Q: What does r2SCAN give for SrIr2InSn in P4/nmm?
A: The PDOS(EF) of strontium 4d orbitals per eV per atom of Sr is 0.30, the PDOS(EF) of iridium 5d orbitals per eV per atom of Ir is 0.37, the PDOS(EF) of indium 5s orbitals per eV per atom of In is 0.068, the PDOS(EF) of indium 5p orbitals per eV per atom of In is 0.34, the PDOS(EF) of tin 5s orbitals per eV per atom of Sn is 0.062 and the PDOS(EF) of tin 5p orbitals per eV per atom of Sn is 0.22.